crystal	space group	theory	computed minimum direct energy gap [eV]
rhombohedral ZnCdAsCl	R3m, No. 160	r²SCAN0	0.478